DFT results

| Compound | Space group | System | Method | Remark | Result |
|---|---|---|---|---|---|
| TaNb5C3N3 | P-62m | 2 + 2 superlattice | GGA-PBE | doubtful: it includes the strain energy of another functional's geometry | formation energy -0.89 eV per atom |
| Sn2Ge2TeSSe2 | Pm, monoclinic | 2 + 2 superlattice | DFT-LDA | doubtful: the gap is so narrow that the bands may be inverted | mean electron effective mass 0.21 electron masses |
| FePtPdNi | Pmmm, orthorhombic | - | EAM (force field) | - | shear modulus (Hill average) 52.19 GPa; Young's modulus (Hill average) 143.7 GPa |
| Bi2SeTe2 | - | two-dimensional crystal, two layers, turned 180°, Te over Te | DFT-LDA | - | binding energy of the two layers 0.268 J/m² |
| SbGaSe2S | - | two-dimensional crystal, two layers, turned 180°, Se over S | PBE+D3(BJ) | - | lattice constant a 3.819 Å; mean distance to the nearest neighbour 2.625 Å; height between the outermost atoms 16.20 Å; spacing of the two layers' centres 9.864 Å |
| Sc2InN3 | P3m1, trigonal | - | AM05 | - | hole mass (harmonic mean over directions) 0.662 m_e |
| In2PAs | P-4m2, tetragonal | - | PET-OMat-S (machine-learned potential) | - | volume 28.0 Å³ per atom |
| AlBN2 | P3m1, trigonal | - | HSE06 hybrid DFT | - | computed band gap 5.50 eV |